DFT results

formula  space group  method  compression modulus [GPa]
tetragonal Fe5CoRh2  P42/mmc, No. 131  PBEsol  217
tetragonal Pd5Ag2Se  I4mm, No. 107  PET-OMat-S (machine-learned potential)  111